Within DFT-HSE06, O-site vacancy in amorphous quaternary In–Ga–Zn–O, In:Ga:Zn = 1:3:6 (mean over samples) (remark: a learned potential made the glass; not checked against measurements; the RPA puts such levels lower in energy) is found to have a defect level +2/0 below E_C (positive = below the CBM), with each charge state at its minimum-energy site of 0.05 eV.

an isolated pair of neutral Ni and Rh atoms (lowest electronic state found, head-on collision, by centre-of-mass energy) was studied in scalar-relativistic MP2 (remark: not checked against measurements), where its classical turning point at 30 eV equals 1.253 angstrom, its classical turning point at 100 eV equals 1.027 angstrom, its classical turning point at 300 eV equals 0.812 angstrom, its classical turning point at 1000 eV equals 0.605 angstrom and its classical turning point at 3000 eV equals 0.4324 angstrom.

gaseous IrOF4 (name: tetrafluorooxoiridium) was studied in ωB97M-V//ωB97X-D3(BJ), where its weight of Ir-centered 5d orbitals in the relaxed anion's excess-electron orbital equals 65 %, its weight of F-centered 2p orbitals in the relaxed anion's excess-electron orbital equals 34 % and its root-mean-square (RMS) radius of the orbital occupied by the extra electron in the geometry-optimized anion equals 1.4 angstrom.

SiH* → H* + Si* on O-precovered Mo(110) (10.7 O/nm²) (1.12 nm² cell) was studied in rev-vdW-DF2 (remark: this method missed its lab check on clean surfaces' barriers; the layer has a lower arrangement that the search missed; the barrier may be far too high, as the path may not begin at the reactant's lowest pose; the layer rearranges into a higher form than its reference, and a lower one may exist; the saddle is mainly another motion than the bond's breaking), where its activation energy from the adsorbed reactant equals 0.54 eV and its ΔE_a,app (covered − clean), with gas-phase reference states equals 0.67 eV.